Computed values

Task: estimate the r2SCAN with semicore states result for an O atom (bonded to 1 In, 1 Ga and 1 Zn at 1.87 to 2.24 Å) in low-density amorphous InGaZnO$_{4}$ (5.24 g/cm³) (undefected host, quenched structure no. 5) (remark: such values missed their lab check; a learned potential made the glass).
Answer: oxygen-17 quadrupolar coupling C_Q 4.75 MHz